Hf1 Ir1 Mo1 Zr1 (space group F-43m, cubic), neutral molybdenum-on-hafnium antisite, 32-atom supercell, referenced to the pure elements
functional: HSE06
remark: doubtful: it includes the strain energy of another functional's geometry
formation energy E$_{f}$: 0.66 eV

Bi4 Ga1 Si3 Sn4 (space group Cm, monoclinic)
functional: r²SCAN
computed band-gap energy: 0.00 eV

Ag1 Ga1 Te3 Zn1 (space group Cm, monoclinic)
functional: PBEsol
formation enthalpy: -0.27 eV atom⁻¹

LaZnIn (space group P63mc), Sn substituting for In, 1 in 8
functional: HSE06
D(E) averaged from about 0.4 eV below to about 0.4 eV above E$_{F}$: 0.318 states/eV per atom

Ba1 Co3 O5 Sr1 (space group Imm2, orthorhombic)
functional: PBEsol
average bond length from Ba to its 8 closest atoms: 2.728 Å

Sc4PtNi3 (space group R-3m), (11-20) surface, 4.5 Å film
functional: HSE06
remark: doubtful
D(E) averaged from about 0.2 eV below to about 0.2 eV above E$_{F}$: 0.609 states/eV per atom

niobium monoboride (NbB) (space group Fm-3m, cubic)
functional: PBEsol
D(E) averaged from about 0.4 eV below to about 0.4 eV above E$_{F}$: 0.222 states/eV per atom

Cu8 O7 (space group I-4m2, tetragonal), neutral copper vacancy (3-fold site), 30 atoms per supercell
functional: r²SCAN
remark: doubtful
degree of spin polarisation around E$_{F}$: 2.95 %
total spin moment per cell: 10.45 Bohr magnetons

Sb3 Sc4 Te1 (space group Cmmm, orthorhombic), hafnium-for-scandium substitution (next to 5 Sb and 1 Te), sublattice concentration 1/16
functional: r²SCAN
substitution energy E$_{sub}$: 1.46 eV

nickel monoaluminide (NiAl) (space group P3m1, trigonal), (11-20)-oriented surface, 5.4 Å thick layer
functional: r²SCAN
D(E) averaged from about 0.2 eV below to about 0.2 eV above E$_{F}$: 0.775 states/eV per atom

Cu3 K2 O12 Se4 (space group P-1, triclinic), neutral oxygen vacancy (site 3 of 6), 42 atoms per supercell
functional: HSE06
remark: doubtful: the moment doesn't fit the electron count, so bands are partly filled on this k-mesh
computed largest gap near E$_{F}$: 1.748 eV
computed energy gap between occupied and unoccupied states: 0.000 eV
total spin moment per cell: 5 Bohr magnetons
highest spin magnetic moment among all atomic sites: 0.780 Bohr magnetons

Au1 In1 Zr1 (space group P6$_{3}$mc, hexagonal), hafnium-for-zirconium substitution, sublattice concentration 1/12
functional: PET-OMat-S (machine-learned potential)
substitution energy E$_{sub}$: 0.34 eV